DFT results

At the RPBE//r2SCAN+rVV10 level, the reaction O-ZnMe* + H → O-Zn* + CH4 (ligand's removal by a hydrogen atom; following O-H* + ZnMe2 → O-ZnMe* + CH4; the grafted Zn is bonded to one O of the surface) on α-cristobalite SiO2(101) with single silanols (one OH per surface Si) at 4.9 per nm² (periodic surface cell, 1.63 nm²) (remark: not checked against measurements) shows a reactant adsorption energy (negative if bound) of 0.04 eV, an energy of the separated products relative to the separated reactants of -1.61 eV, an energy of reaction from isolated reactants to adsorbed products, before any product desorbs of -1.47 eV and an energy cost of desorbing the gaseous product from the surface of -0.14 eV. At the r2SCAN+rVV10 level, a substrate-free HfO2 film 8 cation layers thick, cut parallel to the (201) plane of the antipolar Pbca crystal (6 adsorbed H2O per face per 74 Å² surface unit cell, indices based on a 10.0 × 5.2 × 5.0 Å unit cell) (remark: this method missed its lab check) shows a γ_surf (mean of both faces, relative to the crystal and free H2O at 0 K) of -0.05 J/m² and a reaction energy per H2O taken up by the bare film (negative if exothermic) of -1.571 eV. At the r²SCAN level, C on Ge's site next to N on Ge's site in diamond-cubic Ge (Fd-3m) (at the measured lattice, charge 0, C3v symmetry, local vibrational mode: the 3rd highest of 3) (remark: the cell may be too small) shows a ¹²C→¹³C isotope shift of the harmonic frequency for the defect's C atom of -9.8 1/cm and a ν_harm(¹⁵N) − ν_harm(¹⁴N) for isotopic substitution of the defect N of -0.2 1/cm. At the rev-vdW-DF2 level, the band of the Ru-C stretch of C bonded to O and Ru (mixed with the skeletal bend at C bonded to O and Ru; skeletal bend at Ru bonded to six C and O; one mode per cell) at the reacting site after the step Ru(chd)(CO)3 → Ru(chd)(CO)2* + CO (chd = 1,3-cyclohexadiene) on hydroxylated alpha-Al2O3 (0001) carrying 15.3 × 10¹⁴ bridging OH/cm² (supercell cross-section 1.4 nm²) (remark: such values missed their lab check in r2SCAN+rVV10; the product may have lower forms) shows a wave number (harmonic) of 496 1/cm. At the HSE06 on r2SCAN+rVV10 geometries level, Ga-doped polar orthorhombic ZrO2 (Pca2₁) with Ga on 6.25% of cation sites and charge-compensating vacancies on 1.56% of O sites (film constrained in plane to the (001) net of the polar phase, biaxially strained by +2%, own lowest-energy orientation, alloy modeled by one Zr30Ga2O63 SQS) (remark: not checked against measurements) shows a computed E_g (counting any defect levels) of 5.08 eV. At the r2SCAN+rVV10 level, the reaction NH3(g) → NH2* + H* (dissociative adsorption) at two top atoms that face each other across a trough (bare Si and bare Si) on otherwise H-covered Si(110) (1.25 nm² cell) shows an interatomic distance of the newly created N-Si bond in the reaction product of 1.73 Å and an interatomic distance of the newly created H-Si bond in the reaction product of 1.49 Å. At the harmonic transition-state theory on RPBE//rev-vdW-DF2 level, SiH3Cl* → SiH3* + Cl*, Ni/Si-terminated NiSi(111), 1.9 Me-amd nm⁻² precoverage (1.54 nm² cell, Me-amd: N,N'-dimethylacetamidinate) (remark: the saddle has no imaginary mode on a rigid slab; the layer rearranges into a higher form than its reference, and a lower one may exist; the search may have missed a lower arrangement of the layer; a lower path, on which other bonds change too, may exist; the barrier may be too low, as DFT didn't follow the whole path; getting through the layer probably has a higher barrier) shows a log10 of the reactive sticking coefficient at 300 °C, neglecting site blocking by the layer of -9.0.